DFT results

short-circuited Ru(0001)/Pca2_1-Hf0.5Zr0.5O2(111)/Ru(0001) heterostructure, 6 cation planes thick, ordered alloy, hcp Ru strained to fit the film, abrupt single-domain model, polarization counted from cubic fluorite, polarized from bottom to top, with one added H atom just under cation plane 2 from the bottom (by its place in the cubic fluorite), one per 45 Å², neutral cell
functional: r2SCAN+rVV10
remark: not checked against measurements
formation energy of the added H (relative to H2 at 0 K, uncorrected): 0.54 eV
number of electrons that the defect gives the bottom electrode's own atoms (Bader): 0.23
number of electrons that the defect gives the top electrode's own atoms (Bader): 0.06
Bader charge of the added H: 0.61 e